{"formula": "monoclinic TbHo₃S₆", "sg": "P2₁/m, monoclinic", "case": "point defect Tm(Tb), Δμ at the growth limit of lowest defect ΔHf", "xc": "r²SCAN with HSE06 band edges", "charge-state +2 formation energy (EF at the VB maximum) [eV]": 0.36, "charge-state 0 formation energy (EF at the VB maximum) [eV]": 0.28}